zinc-blende GaAs (space group F-43m), Zn on Ga's site next to a vacancy of As, charge +1, spin 1/2, about Cs symmetry, nucleus: As with 4 Ga at 2.45 to 2.46 Å, 6.19 Å from the atom with the most spin; DD-PBE0 on HSE06 geometries (remark: this charge is never the stable one); net spin on the atom (in its Voronoi cell): 0.013 electrons
argutite (germanium dioxide), V_Ge–Sb_Ge pair, charge -2, spin 1/2, about C1 symmetry, nucleus: Ge with 6 O at 1.85 to 1.91 Å, 1.91 Å from the atom with the most spin; r²SCAN on HSE06 geometries; quadrupole coupling eQVzz/h of ⁷³Ge: 12.3 MHz; net spin on the atom (in its Voronoi cell): -0.009 electrons
2H-MoSe₂:P (P63/mmc, [P] = 5.0×10²⁰ cm⁻³, 1.56% of Se sites), bulk layered crystal, periodic array of neutral dopants, at the undoped r2SCAN+rVV10 lattice, no spin-orbit coupling; LAK on r²SCAN+rVV10 geometries (remark: not checked against measurements); change on doping in the energy of the conduction valley at 0.25 of the way from K to H relative to the band edge: -0.013 eV
clean Si(001)-(2×1) surface, reaction GeH3C4H9(g) → GeH2C4H9* + H* (dissociative adsorption) at neighbouring atoms of two dimers in one row (bare Si and bare Si), 2.36 nm² cell; r²SCAN+rVV10 (remark: not checked against measurements; a state with two lone dangling bonds may have a lower, spin-polarized form); reaction energy (from the separated reactants to the product): -2.48 eV
Ti adatom on Ni(100); RPBE (remark: the same calculation in r2SCAN+rVV10 missed its lab check on barriers); hopping diffusion barrier in the easiest direction: 0.607 eV; barrier for exchange with a surface atom: 0.936 eV
SiO₂/Si₀.₅Ge₀.₅(001) interface with the Si₀.₅Ge₀.₅ strained to Si, Si dangling bond (backed by two Si and one Ge, a centre of the Pb family) near the interface, 0.9 Å into the Si0.5Ge0.5 from interface 1, total charge 0, reaction: Si-H + HF → Si-F + H2; r2SCAN (remark: one path at one site in one model; the products have a lower arrangement; not checked against measurements); energy of the final state relative to the neutral passivated site alone and HF in the gas: -0.81 eV
CO-covered Si/Ti-terminated Ti₅Si₃(0001), 1.44 nm² cell; optB88-vdW//rev-vdW-DF2 (remark: not checked against measurements; the program warned about an electronic state); mean adsorption energy per adsorbate (negative if bound) (0.7 per nm²): -2.53 eV
o-Hf₀.₅Zr₀.₅O₂ (Pca2₁, polar), (011) film at 0% biaxial strain, one quasi-random Hf16Zr16O64 cell, uniform polarization reversal with the polar and spacer layers swapping roles; r²SCAN+rVV10 (remark: this method missed its lab check; real films switch at far lower fields); intrinsic coercive field from the path's steepest slope (forward): 14.7 MV/cm; intrinsic coercive field from the path's steepest slope (backward): 14.6 MV/cm
interstitial O near the interface of HfO2 on Si(001), 6.5 Å into the amorphous HfO2 from interface 1, the upper (001) face of Si against HfO2, bonded to 3 Hf + 1 O at charge 0, bonded to 3 Hf at charge -2, Fermi level at the VBM of Si, against O2 molecules; HISS (remark: one site in one model; includes a wider rearrangement of the stack; its depth differs with its charge; not checked against measurements); formation energy (charge -2): -0.53 eV
reaction HI* + F* → HF* + I* on Ir(111) precovered with 13.6 F per nm², 1.03 nm² cell; r²SCAN+rVV10//rev-vdW-DF2 (remark: the same calculation in rev-vdW-DF2 missed its lab check on clean surfaces' barriers; an adsorbed state may be short-lived; the path may rise further; only an estimate, as no saddle converged; the top lies below the separated reactants or products); activation barrier from the separately adsorbed reactants: -0.11 eV
molybdenum phosphide (space group P6̄m2), interstitial Be (Beᵢ) diffusion; r2SCAN (remark: not checked against measurements); migration barrier (along [001]): 2.08 eV; upper bound on the migration barrier (in all three dimensions): 3.50 eV; solution energy at the highest saddle (against bulk Be): 3.33 eV
(001)-oriented monoclinic P21/c Hf₀.₅Zr₀.₅O₂ between two N-ended TiN(111) electrodes, short-circuited, 8 cation planes thick, ordered alloy, clamped to the polar phase's lattice, twofold axis a along the polar phase's long axis, rock-salt TiN strained to fit the film, abrupt single-domain model; r²SCAN+rVV10 (remark: not checked against measurements; an electrode reconstructed); out-of-plane electric field in the film (magnitude): 0.6 MV/cm
gas-phase addition pathway from CrO₂Cl₂ + BCl₃ to CrO(BCl₂O)Cl₃; ωB97X-D3(BJ); transition-state entropy at 298 K and 1 bar (relative to the separated reactants, singlet path, step 1 of 2): -178.9 J/(mol K); zero-point contribution to the transition-state enthalpy (relative to the separated reactants, singlet path, step 1 of 2): 2.8 kJ/mol
aminated monoclinic HfO₂(001) with 3.8 × 10¹⁴ cm⁻² bridging NH₂ and 3.8 × 10¹⁴ cm⁻² bridging OH, O atom (in C6O6W; bonded to C, and to 2 Hf of the surface) of reacted W(CO)6 (turned into C6H2NO6W (with NH2 from the slab, on Hf)), coverage 0.95 per nm²; PBEsol ΔSCF on r²SCAN+rVV10 geometries (remark: its lab check passed, but had no case like this; the surface is metastable, as it has a lower form; other products may be lower); core-level O 1s binding energy (from the vacuum level of the adsorbate-free surface, calibrated to one measured line): 536.39 eV; core-level O 1s binding-energy shift (relative to the substrate's own line): 1.58 eV
polar Pca2₁ phase of Hf₀.₅Zr₀.₅O₂ with 6.25 cat.% Mg and compensating vacancies on 3.12% of O sites, (001) film at -2% biaxial strain, one quasi-random Hf15Zr15Mg2O62 cell, uniform polarization reversal with oxygen crossing the cation planes, through Pbcm; r²SCAN+rVV10 (remark: not checked against measurements); switching barrier: 143.9 meV per formula unit; energy of the reversed state relative to the start, with the dopants left in place: 18.6 meV per formula unit; spontaneous polarization (half the charge switched along c): 69.9 μC/cm²
4H-silicon carbide, point defect Mo_Si, 4H polytype, charge +1, spin 1/2, on the quasi-cubic site of Si, about Cs symmetry, nucleus: Si with 4 C at 1.88 to 1.90 Å, 3.18 Å from the atom with the most spin, mean of 6 alike; r²SCAN on HSE06 geometries; net spin on the atom (in its Voronoi cell): 0.016 electrons
In-Ga-Zn oxide (amorphous, 5:1:6 metal atomic ratio), In atom (bonded to 6 O at 2.11 to 2.19 Å), defect-free, quenched sample 7; HSE06 on r²SCAN geometries (remark: such values missed their lab check, which had only other elements; a learned potential made the glass); quadrupole coupling C_Q of ¹¹⁵In: 83 MHz
a shorted capacitor of polar (Pca21) ZrO2 (001) between Si-ended WSi2(001) electrodes, 8 cation planes thick, tetragonal WSi2 strained to fit the film, abrupt single-domain model, polarization counted from cubic fluorite, polarized from bottom to top, with one O moved from the film's outermost layer into the electrode at the top interface, one per 53 Å², neutral cell, planes counted from the interface that the polarization points away from; r²SCAN+rVV10 (remark: not checked against measurements); mean cation Bader charge in cation plane 1: 2.55 e; mean cation Bader charge in cation plane 2: 2.68 e; mean cation Bader charge in cation plane 3: 2.68 e; mean cation Bader charge in cation plane 4: 2.68 e; mean cation Bader charge in cation plane 5: 2.68 e; mean cation Bader charge in cation plane 6: 2.68 e
Ru(PF₃) adsorbed on Ru(0001) with a precoverage of 5.9 CO nm⁻², 1.02 nm² cell; RPBE//rev-vdW-DF2 (remark: the same calculation in rev-vdW-DF2 missed its lab check on clean surfaces; a bond is so stretched that an adsorbate may be little more than its pieces; a ligand is bound by another atom than usual); formation energy (against Ru(s), HF(g), PH3(g) and H2(g)): 0.25 eV; change in adsorption energy from the clean surface (positive if weaker): 1.11 eV
atomic Si(ads) on the Si-terminated (001) plane of MnP-type PdSi, ideal cut, lowest-energy termination; RPBE + transition-state theory with r²SCAN vibrations (remark: the same calculation in r2SCAN missed its lab check on pure metals' adatoms; its lowest form is Si vacancy plus 2 × Si adatom; a lower path may exist; a lower form of the defect may exist; may depend on the cell's size; this ideal face wouldn't be stable in equilibrium; an unusually large prefactor, for which the harmonic approximation is untested); log10 of the defect's own diffusion coefficient in cm²/s at 300 °C (along [010]): -9.1
the second transition state in the aqueous cleavage of the Sn-O bond of SnF3-OSn(OH)3 (a cluster model of SnO2) by HCl, 3 further explicit waters, etchant at 1 mol/L, its parts already together, a path on which the metal first binds the new group; at this point: Sn-O breaks; B3LYP-D4/C-PCM; Sn-O distance (bond to the leaving group): 3.399 Å; magnitude of the imaginary frequency: 62 cm-1
originally adsorbate-free Ge(100) with buckled dimer rows in p(2×2) order, with 4.7 I nm⁻² added by adsorption, removal of one surface atom as GeI2(g), 1.28 nm² cell; r²SCAN+rVV10 (remark: not checked against measurements; an upper bound); removal energy (at the easiest site found, with any ligands taken from the surface): 3.86 eV
a-In-Ga-O (cation ratio In:Ga = 1:5), Ga atom (bonded to 5 O at 1.84 to 2.05 Å), defect-free, quenched sample 3; HSE06 on r²SCAN geometries (remark: such values missed their lab check; a learned potential made the glass); quadrupole coupling C_Q of ⁷¹Ga: -20.2 MHz
ordered In₀.₂₅Al₀.₇₅P (space group P4̄3m), point defect Niᵢ, an ordered alloy; DD-RSH-CAM (remark: a lower state may be missing; less sure for a partly filled d or f shell; this method missed its lab check); transition level above valence band (+2/+1): 0.84 eV; transition level below conduction band (+2/+1): 1.71 eV